{"formula": "gas-phase oxidative addition of CH3OH to CoCl2 to form CoH(CH3O)Cl2", "xc": "r²SCAN-D4//ωB97X-D3(BJ)", "remark": "the same calculation in ωB97M-V missed its lab check on activation energies", "doublet TS enthalpy relative to isolated reactants (T = 298 K) [kJ/mol]": 153.1}
{"formula": "β-Si3N4", "case": "substitutional rhodium on the silicon site, charge 0, spin 1/2, about Cs symmetry, nucleus: N with 3 Si at 1.72 Å, 4.41 Å from the atom with the most spin", "xc": "HSE06 hybrid DFT", "Np↑ − Np↓ in the atom's PAW sphere [electrons]": 0.012}
{"formula": "gaseous MoO", "case": "name: molybdenum monoxide", "xc": "G0W0@ωB97X-D3(BJ)//ωB97X-D3(BJ)", "remark": "not checked against measurements", "electron binding energy of occupied level 7, numbered downward from the highest with degenerate levels taken together [eV]": 12.9, "electron binding energy of occupied level 8, numbered downward from the highest with degenerate levels taken together [eV]": 12.9, "electron binding energy of occupied level 9, numbered downward from the highest with degenerate levels taken together [eV]": 27.1}
{"formula": "amorphous Ga-Zn oxide (Ga:Zn = 2:1)", "case": "Ga atom (bonded to 5 O; 3.30 Å from the defect) at an O vacancy holding one H (charge +1; as H on metal; the missing O was bonded to 2 Ga and 1 Zn; nearest metals Ga at 1.7 Å, Zn at 2.0 Å, Ga at 2.5 Å, Zn at 2.9 Å and Ga at 3.1 Å)", "xc": "LAK on r²SCAN geometries", "remark": "such values missed their lab check; a learned potential made the glass; includes a lasting rearrangement of the glass", "⁷¹Ga NMR quadrupolar coupling parameter C_Q [MHz]": 17.3}
{"formula": "aqueous [Ti(H2PO4)(H2O)5]²⁺", "case": "octahedral, doublet, ligand bound by 1 phosphoryl O, protonated at phosphoryl O ×2; ligand, in any protonation state: phosphate", "xc": "B3LYP-D4/C-PCM with no outer waters", "highest harmonic vibrational frequency [cm-1]": 3809}
{"formula": "dissociative ionization of gaseous MoFCl5 into MoCl5 + F⁺ + 2 e⁻ by electron impact", "xc": "CCSD(T)//ωB97X-D3(BJ)", "remark": "not checked against measurements; some of this molecule's thresholds have a large triples correction", "thermodynamic threshold energy at 0 K [eV]": 20.13}
{"formula": "Ta adatom on a free-standing 1H-MoS2 monolayer with a single top-side S vacancy, biaxially stretched by 4%", "case": "where it lands from above, in a periodic sheet of 80 atoms", "xc": "HSE06+rVV10 on r²SCAN+rVV10 geometries", "absolute HOMO level on the vacuum scale, atom side [eV]": -5.90, "E_LUMO vs. vacuum level on the side with the atom [eV]": -4.86}
{"formula": "α-cristobalite SiO2(101) surface with 4.9 single silanol groups per nm²", "case": "surface O atom (bonded to H and Si, and to Cr of the adsorbate; donating an H bond to O; 0.3 Å below the adsorbate-free surface's top heavy atom) beside the adsorbed product of the step Cr(CO)6 → Cr(CO)5* + CO, coverage 0.61 per nm²", "xc": "r²SCAN ΔSCF on r²SCAN+rVV10 geometries", "remark": "its lab check passed, but had no case like this; the product may have lower forms", "EB(O 1s) (adsorbate-free surface E_vac = 0, calibrated to one experimental line) [eV]": 538.85, "EB(O 1s) − EB(substrate O 1s) [eV]": 0.88, "O 1s BE shift from the substrate line (initial-state part only) [eV]": 0.86, "screening component of the substrate-referenced oxygen 1s binding-energy shift [eV]": 0.02}
{"formula": "monoclinic HfO2(-111) hydroxylated to 2.3 bridged and 2.3 terminal OH groups/nm²", "case": "C atom (bonded to O and 2 C; one of 2 alike) of intact adsorbed 2,2,6,6-tetramethyl-3,5-heptanedione (enol), coverage 0.57 per nm²", "xc": "r²SCAN+rVV10", "remark": "at best metastable, as a reacted form is lower", "length of the C–O bond [Å]": 1.33, "shortest C-C bond distance [Å]": 1.37, "maximum bond distance r_max(C–C) [Å]": 1.51, "height relative to the topmost heavy atom of the surface before adsorption [Å]": 1.9}
{"formula": "surface reaction RuCl2(CO)2_ads → RuCl(CO)2_ads + Cl_ads on RuAl(110), Al/Ru termination", "xc": "rev-vdW-DF2", "remark": "this method missed its lab check", "activation energy from the adsorbed reactant [eV]": 0.26}
{"formula": "thermal-mode ALD Co on Co(0001) (precursor: CoH(PF3)4, co-reactant: CH3CH2OH)", "case": "doses: 10 Pa for 2 s then 100 Pa for 10 s, with 5 s purges", "xc": "a mean-field microkinetic model on r²SCAN+rVV10//rev-vdW-DF2 (worse than guessing on published processes)", "remark": "this model missed its lab check; saturation is unsure, as dense layers rebuild the surface; no growth of Co, with solid Co2P favoured; that may be false, as this functional puts deposition too far uphill; not yet steady", "net number of Co atoms deposited per unit area per cycle at 100 °C [atoms/nm²]": 0.022}
{"formula": "coherent Ir(111)/Ru(0001) interface doped with Ti", "case": "one solute atom per 0.77 nm², matched at 1:1 surface cells, rotated by 0°, Ru strained by 0.5% and 0.5%", "xc": "RPBE", "remark": "the same calculation in r2SCAN missed its lab check; an idealized interface, with no sites tried inside the Ru; the conductor would break within itself first", "Rice-Wang embrittlement energy per solute atom, signed negative for embrittlers and positive for cohesion enhancers, solute ending up on the Ru fracture surface [eV]": 1.88}
{"formula": "CH2NH* → CH2N* + H* on θ-CuAl2(101) (Al/Cu-terminated)", "xc": "optB88-vdW//rev-vdW-DF2", "remark": "not checked against measurements", "reaction energy with each species adsorbed separately [eV]": 0.01}
{"formula": "corundum (Al2O3)", "case": "substitutional cobalt on the aluminum site, net spin 1 μB at charge +1 and 0 μB at charge 0", "xc": "DD-r²SCAN", "remark": "a lower electronic state was found; such barriers missed their lab check, and real ones can be far lower", "classical barrier to hole trapping by the defect in charge state 0, from configuration-coordinate curves [eV]": 0.22, "Marcus activation energy for hole capture by the defect in charge state 0 [eV]": 0.19}
{"formula": "amorphous In-Ga-Zn oxide (In:Ga:Zn = 3:2:1)", "case": "O atom (neighbours In at 2.04 Å (which has 6 O), In at 2.07 Å (5 O), In at 2.12 Å (6 O); 2.58 Å from the defect) at an O vacancy (charge 0; the missing O was bonded to 3 In and 1 Ga; nearest metals Ga at 1.6 Å, In at 2.0 Å, In at 2.6 Å, In at 2.6 Å and In at 3.6 Å)", "xc": "LAK on r²SCAN geometries", "remark": "such values missed their lab check; a learned potential made the glass", "nuclear quadrupole coupling constant C_Q of ¹⁷O [MHz]": 4.62, "ηQ": 0.12}
{"formula": "initially bare Mo(100), then modified (added S: 5.1 per nm²)", "case": "recoil ejection of S from the surface, kick along the outward normal to the S atom, which has 5 S-Mo bonds to the surface and is outermost, 0.79 nm² cell at 0 K", "xc": "PBEsol on r²SCAN geometries", "remark": "the same calculation in r2SCAN missed its lab check on differences between elements' cohesive energies", "energy cost of removing a neutral sulfur atom with all atomic positions fixed [eV]": 7.44}
{"formula": "a 3-atom Ta cluster on monolayer 1T-SnS2", "case": "lowest form found, including any reaction with the surface", "xc": "r²SCAN+rVV10", "remark": "this method missed its lab check; it reacts with the surface, and a lower structure may well be missing; the program warned about an electronic state", "binding energy per atom relative to isolated adatoms (positive = bound) [eV]": 1.36}
{"formula": "wurtzite ZnO with Ga on 12.5% of the cation sites and compensating vacancies on 6.25% of the cation sites", "case": "stress-free, one quasi-random Zn39Ga6O48 cell", "xc": "r2SCAN meta-GGA", "remark": "the same calculation in r2SCAN+rVV10 missed its lab check", "electronic dielectric constant in the basal plane": 4.07, "out-of-plane optical dielectric constant (parallel to c)": 4.13}
{"formula": "CH3CH2I* → CH2CH2I* + H* on Ir(111) at a MeCp precoverage of 1.9 nm⁻²", "case": "1.61 nm² cell", "xc": "rev-vdW-DF2", "remark": "this method missed its lab check on clean surfaces' barriers; further bonds break past the saddle", "activation energy from the adsorbed reactant [eV]": 0.40, "transition-state energy relative to the separately adsorbed products [eV]": 0.41}
{"formula": "a shorted capacitor of polar (Pca21) Hf0.5Zr0.5O2 (111) between Ir(111) electrodes", "case": "6 cation planes thick, ordered alloy, fcc Ir strained to fit the film, abrupt single-domain model, polarization counted from cubic fluorite, polarized from bottom to top, with one O vacancy just above cation plane 5 from the bottom (by its place in the cubic fluorite), on a site that is threefold in the bulk, one per 45 Å², neutral cell", "xc": "r²SCAN+rVV10", "remark": "not checked against measurements; the vacancy moved to another sort of site, and these values are for that one", "VFE (uncorrected, relative to O2 at 0 K) [eV]": 3.39, "defect-induced Bader electron gain of the bottom electrode's own atoms": -0.01, "Bader electron transfer from the defect to the top electrode atoms": 0.89}
{"formula": "gas-phase dissociative electron attachment e⁻ + ZrCl3(hmds) → ZrCl2(hmds) + Cl⁻", "case": "hmds: bis(trimethylsilyl)amido", "xc": "B2GP-PLYP-D3(BJ)//ωB97X-D3(BJ)", "remark": "not checked against measurements", "thermodynamic threshold energy at 0 K [eV]": 1.55}
{"formula": "a-In–Ga–Zn–O with cation ratio In:Ga:Zn = 1:1:4", "case": "Zn atom (bonded to 4 O; 4.00 Å from the defect) at an O vacancy (charge 0; the missing O was bonded to 1 Ga and 2 Zn; nearest metals Ga at 1.5 Å, Zn at 1.7 Å, Zn at 2.2 Å, Zn at 3.1 Å and Zn at 3.2 Å)", "xc": "LAK on r²SCAN geometries", "remark": "such values missed their lab check; a learned potential made the glass; the sign means little, as η is near 1", "C_Q (e²qQ/h) of ⁶⁷Zn [MHz]": 15.1}
{"formula": "aqueous-phase [Mo(C6H4O2)(OH)2(H2O)2]", "case": "distorted octahedral, triplet, ligand bound by 2 phenolic O; ligand, in any protonation state: catecholate", "xc": "B3LYP-D4/C-PCM with no outer waters", "highest harmonic vibrational frequency [cm-1]": 3825}
{"formula": "an As vacancy near the interface of HfO2 on GaAs(110)", "case": "5.0 Å into the GaAs from interface 1, the upper (110) face of GaAs against HfO2, at a site bonded to 4 Ga, Fermi level at the VBM of GaAs, against grey As", "xc": "HSE06 hybrid DFT", "remark": "one site in one model; not checked against measurements", "ΔHf (q = +3) [eV]": 2.98, "ΔHf (q = +2) [eV]": 3.09, "ΔHf (q = +1) [eV]": 2.78, "ΔHf (q = 0) [eV]": 3.58, "ΔHf (q = -1) [eV]": 4.29}